1. amorphous multicomponent oxide with In, Ga and Zn cations in a mole ratio of 4:2:3, Zn atom (bonded to 4 O; 3.68 Å from the defect) at an O vacancy holding one H (charge +1; as H on metal; the missing O was bonded to 1 In, 1 Ga and 1 Zn; nearest metals Ga at 1.9 Å, Zn at 2.3 Å, In at 2.6 Å, Zn at 3.0 Å and In at 3.5 Å): LAK on r2SCAN geometries (remark: such values missed their lab check; a learned potential made the glass) C_Q (e²qQ/h) of ⁶⁷Zn 28.7 MHz
2. InGaZnO₄ (amorphous, low density, 4.75 g/cm³), Zn atom (bonded to 3 O; 3.23 Å from the defect) at an O vacancy (charge +2; the missing O was bonded to 1 In, 1 Ga and 1 Zn; nearest metals Zn at 2.0 Å, In at 2.3 Å, Ga at 2.9 Å, Zn at 3.2 Å and Ga at 3.3 Å): LAK on r2SCAN geometries (remark: such values missed their lab check; a learned potential made the glass) C_Q (e²qQ/h) of ⁶⁷Zn 51.3 MHz
3. amorphous In-Ga-Zn oxide (In:Ga:Zn = 5:1:6), Zn atom (bonded to 4 O at 1.92 to 2.03 Å), defect-free, quenched sample 2: r2SCAN with semicore states (remark: such values missed their lab check; a learned potential made the glass) C_Q (e²qQ/h) of ⁶⁷Zn 28.4 MHz
4. amorphous In-Zn mixed oxide with a molar In-to-Zn ratio of 1:2, Zn atom (bonded to 3 O at 1.84 to 1.92 Å), defect-free, melt-quenched sample 1: HSE06 on r2SCAN geometries (remark: such values missed their lab check; a learned potential made the glass) C_Q (e²qQ/h) of ⁶⁷Zn 58.7 MHz
5. amorphous multicomponent oxide with In, Ga and Zn cations in a mole ratio of 1:1:2, Zn atom (bonded to 4 O and 1 H; to 4 O without the defect; 1.87 Å from the defect) at an O vacancy holding one H (charge -1; as H on metal; the missing O was bonded to 1 Ga and 2 Zn; nearest metals Zn at 1.6 Å, Zn at 1.9 Å, Ga at 2.0 Å, Zn at 2.9 Å and Ga at 3.3 Å): r2SCAN (remark: such values missed their lab check; a learned potential made the glass; it may ionize in a larger cell; metals trap two of the electrons, and in HSE06 such forms are almost never as stable as charge +1) C_Q (e²qQ/h) of ⁶⁷Zn 28.0 MHz, quadrupole asymmetry parameter η 0.41
6. amorphous multicomponent oxide with In, Ga and Zn cations in a mole ratio of 1:1:4, Zn atom (with a share of the trapped electrons; neighbours O at 1.91, 1.99 and 2.10 Å; nearest metal Zn at 2.42 Å; 1.83 Å from the defect) at an O vacancy (charge 0; the missing O was bonded to 1 In and 3 Zn; nearest metals Zn at 1.5 Å, Zn at 1.7 Å, Zn at 1.8 Å, In at 2.3 Å and Zn at 3.3 Å): r2SCAN (remark: such values missed their lab check; a learned potential made the glass) C_Q (e²qQ/h) of ⁶⁷Zn 21.0 MHz, quadrupole asymmetry parameter η 0.75
7. amorphous multicomponent oxide with In, Ga and Zn cations in a mole ratio of 3:1:1, Zn atom (bonded to 4 O at 1.97 to 2.11 Å), defect-free, melt-quenched sample 3: r2SCAN (remark: such values missed their lab check; a learned potential made the glass) C_Q (e²qQ/h) of ⁶⁷Zn 35.4 MHz, quadrupole asymmetry parameter η 0.42
8. amorphous In-Zn mixed oxide with a molar In-to-Zn ratio of 1:5, Zn atom (bonded to 4 O; 3.38 Å from the defect) at an O vacancy holding one H (charge -1; as H on metal; the missing O was bonded to 4 Zn; nearest metals Zn at 1.8 Å, Zn at 1.9 Å, Zn at 2.4 Å, Zn at 2.6 Å and Zn at 3.2 Å): r2SCAN (remark: such values missed their lab check; a learned potential made the glass; it may ionize in a larger cell; metals trap two of the electrons, and in HSE06 such forms are almost never as stable as charge +1) C_Q (e²qQ/h) of ⁶⁷Zn -17.0 MHz, quadrupole asymmetry parameter η 0.68
9. amorphous multicomponent oxide with In, Ga and Zn cations in a mole ratio of 2:1:3, Zn atom (bonded to 4 O; to 5 O without the defect; 3.13 Å from the defect) at an O vacancy holding one H (charge -1; as H on metal; the missing O was bonded to 1 In and 2 Zn; nearest metals Zn at 1.9 Å, Zn at 2.2 Å, In at 2.4 Å, In at 2.8 Å and Zn at 3.1 Å): HSE06 on r2SCAN geometries (remark: such values missed their lab check; a learned potential made the glass; it may ionize in a larger cell; metals trap two of the electrons, and in HSE06 such forms are almost never as stable as charge +1) C_Q (e²qQ/h) of ⁶⁷Zn -20.5 MHz
10. amorphous In-Ga-Zn oxide (In:Ga:Zn = 2:1:1), Zn atom (bonded to 4 O at 1.95 to 2.14 Å), defect-free, quenched sample 6: HSE06 on r2SCAN geometries (remark: such values missed their lab check; a learned potential made the glass) C_Q (e²qQ/h) of ⁶⁷Zn -13.4 MHz
11. amorphous In-Ga-Zn oxide (In:Ga:Zn = 1:3:2), Zn atom (bonded to 4 O at 1.93 to 2.05 Å) (the lower in coupling of 2 such), defect-free, quenched sample 2: r2SCAN with semicore states (remark: such values missed their lab check; a learned potential made the glass) C_Q (e²qQ/h) of ⁶⁷Zn -20.8 MHz
12. amorphous In-Zn mixed oxide with a molar In-to-Zn ratio of 1:3, Zn atom (bonded to 5 O at 2.02 to 2.36 Å), defect-free, melt-quenched sample 2: HSE06 on r2SCAN geometries (remark: such values missed their lab check; a learned potential made the glass) C_Q (e²qQ/h) of ⁶⁷Zn 15.7 MHz
13. amorphous multicomponent oxide with In, Ga and Zn cations in a mole ratio of 3:1:2, Zn atom (bonded to 4 O; 3.52 Å from the defect) at an O vacancy holding two H (charge +2; as one H on metal and a hydroxyl; the missing O was bonded to 1 In, 1 Ga and 2 Zn; nearest metals Zn at 1.7 Å, Ga at 2.0 Å, Zn at 2.1 Å, In at 3.0 Å and Ga at 3.4 Å): r2SCAN (remark: such values missed their lab check; a learned potential made the glass; includes a lasting rearrangement of the glass) C_Q (e²qQ/h) of ⁶⁷Zn 20.4 MHz, quadrupole asymmetry parameter η 0.63
14. amorphous In-Ga-Zn oxide (In:Ga:Zn = 1:3:6), Zn atom (bonded to 4 O at 1.91 to 2.03 Å), defect-free, quenched sample 1: r2SCAN with semicore states (remark: such values missed their lab check; a learned potential made the glass) C_Q (e²qQ/h) of ⁶⁷Zn 18.4 MHz
15. amorphous multicomponent oxide with In, Ga and Zn cations in a mole ratio of 5:1:3, Zn atom (bonded to 4 O; 3.45 Å from the defect) at interstitial H (charge -1; as H on metal; nearest metals Zn at 1.7 Å, In at 1.7 Å, Zn at 2.5 Å, In at 3.1 Å and In at 3.3 Å): LAK on r2SCAN geometries (remark: such values missed their lab check; a learned potential made the glass; usually not the lowest form at this charge; the sign means little, as η is near 1) C_Q (e²qQ/h) of ⁶⁷Zn -10.7 MHz
16. amorphous Ga-Zn oxide (Ga:Zn = 2:1), Zn atom (bonded to 4 O; to 5 O without the defect; 3.13 Å from the defect) at an O vacancy holding one H (charge -1; as H on metal; the missing O was bonded to 2 Ga and 2 Zn; nearest metals Ga at 1.1 Å, Ga at 1.7 Å, Zn at 2.5 Å, Ga at 3.2 Å and Zn at 3.4 Å): r2SCAN (remark: such values missed their lab check; a learned potential made the glass; metals trap two of the electrons, and in HSE06 such forms are almost never as stable as charge +1; includes a lasting rearrangement of the glass) C_Q (e²qQ/h) of ⁶⁷Zn -12.2 MHz, quadrupole asymmetry parameter η 0.69
17. amorphous Ga-Zn oxide (Ga:Zn = 1:2), Zn atom (bonded to 4 O at 1.89 to 2.21 Å), defect-free, quenched sample 2: HSE06 on r2SCAN geometries (remark: such values missed their lab check; a learned potential made the glass) C_Q (e²qQ/h) of ⁶⁷Zn 37.6 MHz
18. amorphous multicomponent oxide with In, Ga and Zn cations in a mole ratio of 2:1:2, Zn atom (bonded to 4 O at 1.93 to 2.10 Å), defect-free, melt-quenched sample 2: r2SCAN with semicore states (remark: such values missed their lab check; a learned potential made the glass) C_Q (e²qQ/h) of ⁶⁷Zn -17.7 MHz
19. amorphous multicomponent oxide with In, Ga and Zn cations in a mole ratio of 1:2:1, Zn atom (bonded to 4 O; 3.81 Å from the defect) at an O vacancy holding one H (charge -1; as H on metal; the missing O was bonded to 1 In, 1 Ga and 1 Zn; nearest metals Ga at 1.7 Å, In at 2.1 Å, Zn at 2.5 Å, Ga at 2.9 Å and Ga at 3.1 Å): LAK on r2SCAN geometries (remark: such values missed their lab check; a learned potential made the glass; it may ionize in a larger cell; metals trap two of the electrons, and in HSE06 such forms are almost never as stable as charge +1) C_Q (e²qQ/h) of ⁶⁷Zn 17.4 MHz
20. amorphous Ga-Zn mixed oxide with a molar Ga-to-Zn ratio of 1:5, Zn atom (bonded to 5 O at 1.95 to 2.28 Å), defect-free, melt-quenched sample 1: HSE06 on r2SCAN geometries (remark: such values missed their lab check; a learned potential made the glass) C_Q (e²qQ/h) of ⁶⁷Zn -27.1 MHz
21. amorphous In-Zn mixed oxide with a molar In-to-Zn ratio of 1:1, Zn atom (bonded to 4 O; 3.46 Å from the defect) at an O vacancy holding one H (charge +1; as H on metal; the missing O was bonded to 3 In and 1 Zn; nearest metals Zn at 2.0 Å, In at 2.2 Å, In at 2.2 Å, In at 2.7 Å and Zn at 3.3 Å): HSE06 on r2SCAN geometries (remark: such values missed their lab check; a learned potential made the glass) C_Q (e²qQ/h) of ⁶⁷Zn 11.2 MHz
22. amorphous In-Zn oxide (In:Zn = 2:1), Zn atom (bonded to 4 O at 1.94 to 2.07 Å), defect-free, quenched sample 2: HSE06 on r2SCAN geometries (remark: such values missed their lab check; a learned potential made the glass) C_Q (e²qQ/h) of ⁶⁷Zn 17.8 MHz